With HSE06 (relaxed in HSE06), we obtain for an interstitial H2O (molecular or as 2 OH) in a-In-Ga-Zn-O with In:Ga:Zn = 1:2:1 (at a site beside a void where it rests at charge 0 as two hydroxyls, with O bonded to Zn at 2.02 Å, Ga at 2.05 Å, Ga at 2.05 Å, and O bonded to Zn at 2.03 Å, In at 2.12 Å) (remark: a learned potential made the glass; not checked against measurements, and a related check on crystals missed; one site in one model) an energy as two hydroxyls less that as the whole molecule of -0.49 eV.